optB88-vdW//rev-vdW-DF2 run on splitting of surface-bound NH3 into surface-bound NH2 and H on the ruthenium (0001) surface already carrying 1.3 ethylcyclopentadienyl ligands per square nanometer, lateral cell area: 1.59 nm² (remark: not checked against measurements) finished: ΔE of reaction with adsorbates at infinite separation = -0.15 eV
rev-vdW-DF2 run on Si2H6* → SiH3SiH2* + H* on Mo(110) precovered with 4.5 N(CH3)2/nm², lateral cell area: 1.12 nm² (remark: not checked against measurements; it may split as it lands; the layer rearranges into a higher form than its reference, and a lower one may exist; an adsorbed state may be short-lived) finished: ΔE of reaction with adsorbates at infinite separation = -1.82 eV
r2SCAN+rVV10 run on alpha-cristobalite SiO2 (101) surface, single silanol coverage 4.9 /nm², reaction O-AlMe2* → O-Al(CH2)* + CH4 (hydrogen transfer between ligands; following O-H* + AlMe3 → O-AlMe2* + CH4; the grafted Al is bonded to one O and one OH of the surface), lateral cell area of 1.63 nm² (remark: not checked against measurements; other bonds change too) finished: reaction energy to the separated products = -0.83 eV, ΔE(ads. products), pre-desorption reaction energy = -0.97 eV, E_des of the gaseous product = 0.14 eV